the calcium aluminum carbide CaAl2C2 in P-3m1 (biaxially strained by -2.4% in the (0001) plane) was studied in PBE0, where its calculated electronic band gap equals 2.27 eV.